Computed values

## bare C54-TiSi2(001), S atom (bonded to 2 Si and 2 Ti of the surface) of adsorbed atomic S, coverage 0.64 per nm²
r2SCAN ΔSCF on r2SCAN+rVV10 geometries results
remark: not checked against measurements; the thin slab distorts; the surface is metastable, as it has a lower form
S 2p3/2 BE shift from S with 2 bonded H neighbors in H2S vapor (WF of the adsorbate-free surface added): -3.97 eV
S 2p3/2 binding-energy shift excluding final-state relaxation, with the pre-adsorption surface work function added (reference: S bonded to 2 H in gas-phase H2S): 0.29 eV
final-state (FS) term of the S 2p3/2 CLS (ref. S bound to 2 H in H2S gas, adsorbate-free surface WF added): -4.26 eV

## reaction AlCpI* → AlI* + (Cp)* on Al-terminated NiAl(100)
harmonic transition-state theory on optB88-vdW//rev-vdW-DF2 results
remark: the same calculation in rev-vdW-DF2 missed its lab check on barriers; the barrier may be far too high, as the path may not begin at the reactant's lowest pose; further bonds break past the saddle
log10 of the site-normalized backward rate constant in s⁻¹ at unit coverages, 300 °C: 1.5

## the reaction CH3CH2I* → CH2CH2I* + H* on Ru(0001) precovered with 1.3 hfac per nm², 1.59 nm² cell, hfac: hexafluoroacetylacetonate
harmonic transition-state theory on optB88-vdW//rev-vdW-DF2 results
remark: the same calculation in rev-vdW-DF2 missed its lab check on clean surfaces' barriers; may be too fast, as any rise to the separated fragments isn't counted; a reactant or product has no intact minimum; further bonds break past the saddle
log10 k_fwd (s⁻¹) at 200 °C: 11.4
log10 k_fwd (s⁻¹) at 300 °C: 11.7
log10 k_fwd (s⁻¹) at 400 °C: 11.9

## the aqueous cleavage of the Si-N bond of Si(NH2)2F-NHSiH3 (a cluster model of silicon nitride) by OH⁻, 6 further explicit waters, etchant at 1 mol/L, associative path
r2SCAN-D4/SMD//B3LYP-D4 results
remark: this method missed its lab check
Gibbs free energy of the reactant complex relative to the separated reactants at 25 °C: 22.3 kJ/mol
G_rel of the Si–O bond-forming, H-transfer transition state TS1 (25 °C, zero at separated reactants): 40.9 kJ/mol
free-energy difference at 25 °C (first intermediate, an adduct, minus separated reactants): -17.6 kJ/mol
G_rel of the 2nd TS (H transfer, 25 °C, reference: reactants at infinite separation): 9.6 kJ/mol
Gibbs energy ΔG of the 2nd intermediate (addition complex) relative to the infinitely separated reactants at 25 °C: 11.0 kJ/mol
ΔG of the product complex vs. separated reactants (25 °C): -55.9 kJ/mol

## freestanding (100) film of cubic-phase CeO2 (fluorite, space group Fm-3m) with a thickness of 4 cation layers, pristine surface
r2SCAN+rVV10 results
remark: the same calculation in HSE06 missed its lab check; the k-mesh can miss a band edge
ionisation energy from the bulk band edge (mean of both faces): 7.54 eV

## hydroxylated hexagonal La2O3(0001) (10.0 OH/nm²), C atom (in C2H6In; bonded to 3 H and In; one of 2 alike) of the adsorbed product of the step O-H* + InMe3 → O-InMe2* + CH4, θ = 0.83 nm⁻²
r2SCAN on r2SCAN+rVV10 geometries results
remark: one of several forms of this termination; the surface is metastable, as it has a lower form; the product may have lower forms
ground-state partial charge on C from Bader analysis: -0.37 e
full span of initial-state C 1s XPS shifts within the set of like atoms (highest − lowest): 0.09 eV

## quartz (silica) (P3221, no. 154), nearest-neighbor C_{O}–Cu_{i} pair, net spin moment: 1 μB for charge 0, 0 μB for charge -1, metastable defect configuration for charge -1
HISS results
remark: such values missed their lab check
Eem^vert (e⁻ capture, initial q = 0): 1.53 eV
vertical defect-to-conduction-band transition energy, initial charge -1: 3.66 eV
vertical luminescence energy for valence-band hole capture, initial defect charge -1: 5.32 eV
vertical photoionization energy for hole emission from charge state 0: 7.45 eV

## (110)-oriented BaTiO3/BaZrO3 perovskite superlattice, 3 and 1 cation planes in turn, stress-free, space group Pmm2, pseudocubic axes a ≤ b, single domain at 0 K and fixed strain
DFT (PBEsol) results
remark: the same calculation in r2SCAN+rVV10 missed its lab check; the cell is polar, so this may be a frozen ferroelectric's response
lowest principal static dielectric constant: 25.5
intermediate principal static dielectric constant: 161
maximum static dielectric eigenvalue ε_max: 229

## a-InGaO (In:Ga = 1:2), O atom (bonded to 1 In and 3 Ga; 3.09 Å from the defect) at an O vacancy (charge +2; the missing O was bonded to 2 In and 1 Ga; nearest metals Ga at 2.0 Å, In at 2.1 Å, In at 2.5 Å, In at 3.0 Å and In at 3.2 Å)
HSE06 on r2SCAN geometries results
remark: such values missed their lab check; a learned potential made the glass
¹⁷O quadrupolar coupling constant C_Q: -3.36 MHz

## amorphous Ga-Zn oxide (Ga:Zn = 5:1), H atom (no metal; nearest O at 2.62 and 2.70 Å; H at 0.746 Å) at an O vacancy with two H 2.3 and 2.4 Å away (charge +1; as H2; the missing O was bonded to 3 Ga; the metals nearest to the vacant site are Ga at 1.7 Å, Ga at 2.6 Å, Ga at 2.8 Å, Ga at 2.9 Å and Ga at 3.4 Å)
LAK on r2SCAN geometries results
remark: not checked against measurements; a learned potential made the glass; this form is never the stable one in HSE06
¹H isotropic hyperfine coupling constant: 14.5 MHz
principal value of A(¹H) with the smallest magnitude: 12.6 MHz
principal hyperfine parameter Aii of ¹H (second largest in magnitude): 13.4 MHz
principal ¹H hyperfine coupling constant of greatest magnitude: 17.5 MHz

## the gas-phase ligand exchange GeH4 + BCl3 → GeH3Cl + BHCl2
transition-state theory with Eckart tunneling on CCSD(T)//ωB97X-D3(BJ) results
remark: not checked against measurements; its basis overbinds saddles with such heavy atoms, so the barrier is probably too low
log10 k at 100 °C (high-pressure limit, k in cm³ molecule⁻¹ s⁻¹): -28.9
log10 k at 200 °C (high-pressure limit, k in cm³ molecule⁻¹ s⁻¹): -25.5
log10 k at 300 °C (high-pressure limit, k in cm³ molecule⁻¹ s⁻¹): -23.2
log10 k at 400 °C (high-pressure limit, k in cm³ molecule⁻¹ s⁻¹): -21.6

## HCl-induced splitting of InF2(H2O)-OIn(OH)2(H2O) (In2O3 model cluster) at its In–O bond under aqueous conditions, pathway with the new ligand coordinating to the metal first, 3 additional explicit waters, preformed etchant complex at 1 mol/L
PBE0-D3(BJ)/SMD//B3LYP-D4 results
remark: this method missed its lab check; the metal has fewer neighbors than in many solids, so may react far more easily than its film; the metal may hold too few waters; ωB97M-V's barriers on metals are below measured ones; forms with a further bridge, which can be much lower, were left out
ΔG‡(25 °C, largest rise from reactants or any earlier minimum): 32.4 kJ/mol
common logarithm of the transition-state theory (TST) rate per bond per second with 1 molar pre-associated etchant at 25 °C: 7.1